At the harmonic transition-state theory on r2SCAN+rVV10//rev-vdW-DF2 level, the loss of one H atom from adsorbed CH₃C(C)CH to the Ru(101̄5) surface, leaving CH₂C(C)CH* and H* (remark: the same calculation in rev-vdW-DF2 missed its lab check on barriers) shows a log10(k_f/s⁻¹) at 200 °C of 5.5, a log10(k_f/s⁻¹) at 300 °C of 6.7, a log10(k_f/s⁻¹) at 400 °C of 7.6 and a log10 of the backward rate constant in site⁻¹ s⁻¹ at 300 °C and unit coverages of 7.8.
At the harmonic transition-state theory on rev-vdW-DF2 level, the reaction CCO* → C2* + O* on Mo(321) (remark: this method missed its lab check on barriers) shows a log10(k_f/s⁻¹) at 200 °C of 10.2, a log10(k_f/s⁻¹) at 300 °C of 10.7, a log10(k_f/s⁻¹) at 400 °C of 11.1 and a log10 of the backward rate constant in site⁻¹ s⁻¹ at 300 °C and unit coverages of -3.7.